DFT results

Crystal; Space group; System; Functional; Remark; Result
alpha-Al2O3; -; O self-interstitial, charge +2, spin 1, about C1 symmetry, nucleus: Al with 6 O at 1.77 to 1.94 Å, 1.87 Å from the atom with the most spin; DD-PBE0 on HSE06 geometries; "a lower, rearranged state exists; the ground state is unsure"; spin density integrated over the atom's Voronoi cell -0.002 electrons
amorphous Si3N4 with 4.3 NH2 and 4.3 NH per nm²; -; reaction N-H* + Ru(cymene)(chd) → N-Ru(cymene)(chd·H)* (Ru(cymene)(chd) = (1,3-cyclohexadiene)(p-cymene)ruthenium), 1.16 nm² cell; r²SCAN+rVV10; "this method missed its lab check on barriers; a lower path may exist; crowded by its periodic images; its edge-sharing tetrahedra may be unusually reactive; one patch of a glass that a learned potential made; the slab has a lower form"; "Ea from the adsorbed state 1.67 eV; ETS relative to the separated reactants 0.63 eV"
[010]-tilt symmetric (105) grain boundary in WSi2 (C11b structure); -; -; r²SCAN; -; "shortest Si–Si interatomic distance 2.30 Å; min. Si-W interatomic distance, d_min 2.43 Å; shortest W–W interatomic distance 3.15 Å"
dried amorphous SiO2, with strained, exposed Si and 1.4 free OH per nm²; -; "C atom (bonded to 3 C and Hf; one of 2 alike) of intact adsorbed Hf(MeCp)2Me(OMe), coverage 0.69 per nm²"; r²SCAN on r²SCAN+rVV10 geometries; "one small patch, and a learned potential made the glass; the surface is metastable, as it has a lower form"; "ground-state q_Bader(C) -0.13 e; Bader charge on C in the core-hole state, including the charge of the hole -1.27 e; number of electrons gained by the adsorbate on core-hole formation from Bader analysis, which overestimates the charge transfer 0.08; difference between the highest and lowest initial-state C 1s shifts of like atoms 0.32 eV"
orthorhombic Pca2_1 Hf0.5Zr0.5O2 with Gd and Ga on 3.12% and 3.12% of the cation sites and compensating V_O on 1.56% of the O sites; -; stress-free, one quasi-random Hf15Zr15GdGaO63 cell, single domain, axis 1 the long one and 3 along the polarization as counted from fluorite; r²SCAN+rVV10; not checked against measurements; "elastic stiffness C44 79 GPa; elastic stiffness C55 77 GPa; elastic stiffness C66 116 GPa"
gas-phase silylation MoH2Cp2 + Si2H6 → MoH(SiH3)Cp2 + SiH4; -; -; PBE0-D3(BJ)//ωB97X-D3(BJ); "not checked against measurements; a lower saddle may exist"; enthalpy of the singlet transition state relative to the separated reactants at 298 K 155.6 kJ mol⁻¹
gas-phase conversion of Ga(C2H5)3 to Ga(C2H5)2(HCOO) via protonolysis by HCOOH with release of C2H6; -; -; ωB97M-V//ωB97X-D3(BJ); this method missed its lab check on activation energies; enthalpy of the singlet transition state relative to the separated reactants at 298 K -34.2 kJ mol⁻¹
Si27C18O45H54 model of porous organosilicate glass (SiCOH) with two methyls for every three silicon atoms; -; reaction Si-O + HF → Si-F + H-O of one molecule with one Si-O bond, at one 1.64 Å bond picked for a low transition state, with the attacked Si bonded to 3 O and 1 C, and the leaving O to 2 Si at an angle of 128° to the bond, in the product; r²SCAN+rVV10; the glass is a bond-switching model; "separation between the Si under attack and the departing O 3.17 Å; Si(attacked)–F(molecule) distance 1.60 Å; F–H distance (F from the molecule, H the transferred atom) 2.86 Å; distance d(O–H) between the leaving and transferred atoms 0.97 Å"
the second intermediate in the aqueous cleavage of the Si-O bond of Si(CH=CH2)(OH)2-OSiH3 (a cluster model of a low-k film or a silane's monolayer) by water (helped by H3PO4); -; "3 further explicit waters, etchant at 1 mol/L, associative path; at this point: adduct"; B3LYP-D4/C-PCM; -; Si-O bond distance (bond to the leaving group) 1.844 Å
cyclo[CH(O)CH2CH2CHCHCH]* → chd* + O* on Ru(10-11); -; chd: 1,3-cyclohexadiene; rev-vdW-DF2; this method missed its lab check; activation energy from the adsorbed reactant 0.49 eV
In- and Ta-codoped o-Hf0.5Zr0.5O2 (Pca2₁), In at 6.25% and Ta at 6.25% of the cation sublattice; -; stress-free, one quasi-random Hf14Zr14In2Ta2O64 cell, lowest unconstrained path found for polarization reversal in 32 formula units; LDA; not checked against measurements; ferroelectric switching barrier 48.2 meV per formula unit
zinc blende AlP; -; substitutional O impurity at the P site, charge -1, O relaxed off the site, no free-carrier scattering, 1e20 defects/cm³; PBEsol (partly with r²SCAN force constants) + T-matrix and Boltzmann transport; "the same calculation in r2SCAN missed its lab check on dopants that give free carriers; the defect's scattering is probably a little low"; LTC at 300 K with the defect modelled solely by changes in interatomic force constants 40.3 W/(m·K)
gaseous Al(NCO); -; name: (isocyanato)aluminium; PBE0-D3(BJ)//ωB97X-D3(BJ); not checked against measurements; "vertical ionisation energy (VIE) 9.25 eV; adiabatic ionisation energy 9.02 eV"
dissociative electron ionisation of an isolated SiF2ClBr molecule into SiF2Br⁺, atomic chlorine and 2 outgoing electrons; -; -; ωB97M-V//ωB97X-D3(BJ); not checked against measurements; thermodynamic threshold (T = 0 K) 13.22 eV
metal-insulator-metal stack (amorphous HfO2, TiN(001) electrodes, O excess of 5.2 atoms/nm²); -; "N atom (bonded to 1 C at 1.37 Å, 2 Ti at 2.00 to 2.14 Å and 1 Hf at 2.44 Å; bonded to the added C; 1.2 Å outside the electrode's outer plane) at C on O's site (in the electrode's outer plane) in a stack"; PBEsol ΔSCF on r²SCAN geometries; "atoms' shifts narrowly missed their lab check; one small model of the interface; the stack has a lower, rebuilt form; includes a wider rearrangement of the stack; atoms move off their sites"; "N 1s binding energy shift with respect to the same atom without the defect 0.48 eV; N 1s initial-state shift referenced to the same atom without the defect 0.41 eV; final-state relaxation contribution to the N 1s BE shift vs. the same atom with no defect 0.07 eV"
isolated neutral K–La atom pair; -; lowest electronic state found, head-on collision, by centre-of-mass energy; scalar-relativistic LDA; not checked against measurements; "r_min(E = 1 eV) 2.309 Å; r_min(E = 3 eV) 2.094 Å; r_min(E = 10 eV) 1.794 Å; r_min(E = 30 eV) 1.479 Å; r_min(E = 100 eV) 1.144 Å; r_min(E = 300 eV) 0.861 Å"
(11-20) slab in vacuum with 10 cation layers cleaved from bulk wurtzite GaN (space group P6_3mc); -; with 3 HF taken up on each face per 29 Å² cell; one-shot HSE06 on r²SCAN+rVV10 orbitals and geometries; not checked against measurements; "surface energy σ (mean of both faces, relative to the crystal and free HF at 0 K) -1.07 J m-2; energy relative to bulk wurtzite (P63mc) and isolated HF at 0 K -191.4 meV per cation; ΔE_ads per HF vs. the bare slab (exothermic if negative) -1.754 eV"
the aqueous cleavage of the Hf-O bond of Hf(OH)3-OHf(OH)3 (a cluster model of HfO2) by acid hydrolysis with H3O⁺; -; 3 further explicit waters, etchant at 1 mol/L, hydrolysis; ωB97M-V/SMD//B3LYP-D4; "this method missed its lab check; includes the metal's uptake of water; the metal may hold too few waters; forms with a further bridge, which can be much lower, were left out"; "ΔE_elec of the reactant complex vs. separated reactants -208.0 kJ mol⁻¹; ZPE-uncorrected electronic energy of the Hf–O scission saddle point relative to the separated-reactant limit -146.8 kJ mol⁻¹; ΔEel(separated reactants → product complex) -160.5 kJ mol⁻¹"
aqueous conversion of [Co(C3H5O3)(H2O)5]⁺ (octahedral, quartet, ligand bound by 1 carboxyl O, protonated at alcohol O) to [Co(C3H5O3)(H2O)3]⁺ (trigonal bipyramidal, quartet, ligand bound by 1 alcohol OH and 1 carboxyl O, protonated at coordinated alcohol O); -; "balanced by liquid water; ligand, in any protonation state: L-lactate"; LC-ωPBE-D3(BJ)/SMD//B3LYP-D4 with no outer waters; not checked against measurements; standard-state Gibbs free energy change (25 °C) -2.9 kJ mol⁻¹
gas-phase reaction CH3CH2CH3 → C2H5 + CH3; -; -; a collision-limit estimate on ωB97M-V//PBE0-D3(BJ) with Lindemann falloff; not checked against measurements; log k upper limit (base 10, k in s⁻¹) at 300 °C and 100 Pa N2 -14.4
BPSG dielectric containing three boron and two phosphorus atoms per 14 silicon atoms (represented by Si28B6P4O75); -; reaction Si-O + H2O → Si-OH + H-O of one molecule with one Si-O bond, at one 1.62 Å bond picked as typical, with the attacked Si bonded to 4 O, and the leaving O to 2 Si at an angle of 143° to the bond, with the molecule beside it, before it reacts; r²SCAN+rVV10; the glass is a bond-switching model; "q_Bader(attacked Si) 3.27 e; Bader charge on the leaving O atom -1.63 e; Bader charge of the molecule-derived O -1.25 e; Bader effective charge of the H atom that undergoes transfer 0.63 e"
La on Ta's site in a stack of amorphous Al2O3 between TaN(001) electrodes with 4.8 more O per nm²; -; 0.8 Å from the electrode's outer plane at interface 1, at a site bonded to 5 N + 1 O, 8.0×10¹³ per cm²; GGA-PBEsol; "one site in one model; includes a wider rearrangement of the stack; only its sign was checked against measurements"; shift in electron barrier height (positive if the EWF increases) -0.10 eV
a-In–Ga–Zn–O with cation ratio In:Ga:Zn = 2:2:1; -; "O atom (bonded to 2 In and 1 Ga; 2.75 Å from the defect) at interstitial H (charge -1; as a hydroxyl; nearest metals Ga at 2.4 Å, In at 2.6 Å, In at 2.7 Å, In at 3.2 Å and In at 3.2 Å)"; LAK on r²SCAN geometries; "such values missed their lab check; a learned potential made the glass; metals trap two of the electrons, and in HSE06 such forms are almost never as stable as charge +1; includes a lasting rearrangement of the glass"; C_Q (e²qQ/h) of ¹⁷O 3.91 MHz
amorphous In-Ga-Zn oxide (In:Ga:Zn = 1:4:1); -; "O atom (bonded to 2 Ga and 1 Zn; 2.96 Å from the defect) at an O vacancy holding two H (charge +2; as one H on metal and a hydroxyl; the missing O was bonded to 1 In and 2 Ga; nearest metals Ga at 1.6 Å, Ga at 2.0 Å, In at 2.6 Å, Ga at 3.2 Å and Ga at 3.3 Å)"; HSE06 on r²SCAN geometries; "such values missed their lab check; a learned potential made the glass"; C_Q (e²qQ/h) of ¹⁷O -4.85 MHz
C solute at the Σ9 (111)/(-1-15)[1-10] asymmetric tilt GB in fcc Cu; -; one solute atom per 1.00 nm²; r²SCAN; this method missed its lab check; energy change on moving the solute from an interstitial site in bulk Cu to the most stable segregation site -0.67 eV
monoclinic ZrO2; P21/c; Te on O's site, on the O site with 3 Zr neighbours at a mean 2.09 Å, net spin 1 μB at charge +3 and 0 μB at charge +2, in a metastable form at charge +3; r²SCAN + one-dimensional multiphonon theory with HSE06 coupling; "it has rearranged away from the named sites; one charge is never the lowest (negative U); the host also self-traps holes; the repulsion is overstated; depends on where the coupling is taken; such values missed their lab check badly, and real capture can be far faster"; hole capture cross section by direct multiphonon emission at 300 K for the defect in charge state +2 1.1e-20 cm²
Si segregant at the Σ11 (113)[1-10] STGB in fcc Rh; -; one solute atom per 0.84 nm²; r²SCAN; not checked against measurements; E_seg^FS (substitutional site in bulk Rh → as-cleaved surface site, negative = bound) -0.84 eV
Mo(110), with half a layer of O in threefold hollows (2×1); -; Xe atom (no bond to the surface) of reacted XeF2 (split into Xe (with no bond to the surface) and 2 × F (on Mo)), coverage 0.89 per nm²; r²SCAN ΔSCF on r²SCAN+rVV10 geometries; "not checked against measurements; other products may be lower"; "shift in Xe 3d5/2 core ionisation energy (binding energy plus adsorbate-free surface work function) relative to xenon attached to 2 F in XeF2 gas -4.68 eV; initial-state contribution to ΔCEBE(Xe 3d5/2) w.r.t. Xe bonded to 2 F in an isolated XeF2 molecule, with the work function φ of the adsorbate-free slab added -3.04 eV; screening contribution to the Xe 3d5/2 binding energy shift with respect to Xe bound to 2 F in gaseous XeF2, with the work function of the adsorbate-free surface added -1.64 eV"
amorphous InGaZnO4 of low density (5.24 g/cm³); -; Zn atom (bonded to 4 O at 1.95 to 1.98 Å), defect-free, quenched sample 8; r²SCAN with semicore states; "such values missed their lab check; a learned potential made the glass"; ⁶⁷Zn quadrupolar coupling constant C_Q 16.8 MHz
a free-standing (010) film of 6 cation layers cut from monoclinic (P21/c) Hf0.5Zr0.5O2; -; Hf and Zr in alternate planes, with 2 × (O replaced by NH) on each face per 27 Å² cell; HSE06 on r²SCAN+rVV10 geometries; "not checked against measurements; sensitive to the arrangement of H"; "absolute vacuum-level difference between the two surfaces 0.01 eV; IP − IP_bare (each from the bulk valence band edge and averaged over both faces) -2.43 eV"
a-In–Ga–Zn–O with cation ratio In:Ga:Zn = 4:2:3; -; "Zn atom (bonded to 4 O; 3.46 Å from the defect) at an O vacancy (charge 0; the missing O was bonded to 2 In, 1 Ga and 1 Zn; nearest metals In at 1.7 Å, Zn at 1.9 Å, In at 2.5 Å, Ga at 2.6 Å and Zn at 3.5 Å)"; r²SCAN; "such values missed their lab check; a learned potential made the glass; it may ionize in a larger cell"; "⁶⁷Zn quadrupolar coupling constant C_Q 33.4 MHz; electric-field-gradient (EFG) asymmetry η 0.71"
freestanding (101)-oriented HfO2 thin film 4 cation layers thick, cut from the ferroelectric orthorhombic Pca2_1 phase; -; polar axis c, with 1 × (OH⁻ added on the positive face and H⁺ added on the negative face) per 36 Å² cell; one-shot HSE06 on r²SCAN+rVV10 orbitals and geometries; not checked against measurements; "surface energy σ (mean of both faces, relative to the crystal and free H2O at 0 K) 1.22 J m-2; E_form from bulk monoclinic P21/c and free molecular H2O at 0 K 764.9 meV per cation; polymorph energy of the bulk from which the slab was cut, measured from the monoclinic (P21/c) bulk 71.9 meV per cation; ΔE per surface charge pair added by H2O uptake, vs. the bare slab (negative if favorable) -2.599 eV"